ωB97M-V/SMD//B3LYP-D4 with no outer waters predicts that [Cu(C4H4O6)(H2O)2]− in water (roughly seesaw, singlet, ligand bound by 2 alcohol OH, protonated at coordinated alcohol O ×2; ligand, in any protonation state: L-tartrate) has a lowest Wiberg bond order from Cu to the ligand's alcohol OH of 0.04, a highest Wiberg bond order from Cu to the ligand's alcohol OH of 0.05 and a Cu–O(water) Wiberg bond order of 0.19.